Computed values

BaSnF₄ (barium tetrafluorostannate) (#123)
functional: r2SCAN meta-GGA
formation energy per atom: -3.2 eV/atom

RhSiAs (#31)
functional: r2SCAN+rVV10
formation energy per atom: -0.5 eV/atom

FeMn₅Si₂ (#123)
functional: r2SCAN meta-GGA
formation energy per atom: -0.2 eV/atom

Pb₂Ni₂Mg₁₃ (#139)
functional: r2SCAN meta-GGA
formation energy per atom: -0.1 eV/atom

La₂LiHO₃ (#71)
functional: r2SCAN meta-GGA
formation energy per atom: -2.8 eV/atom

VBF₅ (#15)
functional: r2SCAN+U
formation energy per atom: -3.0 eV/atom

Gd2(CN2)3 (C2/m)
functional: r2SCAN+rVV10
formation energy per atom: -0.9 eV/atom

HgBiSe₂Br (#12)
functional: r2SCAN+rVV10
formation energy per atom: -0.4 eV/atom

BiMn₃Sb (#187)
functional: r2SCAN meta-GGA
formation energy per atom: 0.0 eV/atom

Nb₉Se (#12)
functional: r2SCAN+rVV10
formation energy per atom: -0.2 eV/atom

Cr₅Li₆Na₄F₂₄ (#70)
functional: r2SCAN+U
formation energy per atom: -3.1 eV/atom

WCd₂MgO₆ (#5)
functional: r2SCANh
formation energy per atom: -2.0 eV/atom

TaVRe (I4mm)
functional: r2SCAN meta-GGA
formation energy per atom: -0.4 eV/atom

ScNbMn2Ge2 (Pmn21)
functional: DFT (PBE)
formation energy per atom: -0.4 eV/atom

Y2ZnGe (Cmcm)
functional: r2SCAN meta-GGA
formation energy per atom: -0.6 eV/atom

Fe₂Cs₃I₂Cl₇ (#12)
functional: r2SCAN+U+rVV10
formation energy per atom: -1.5 eV/atom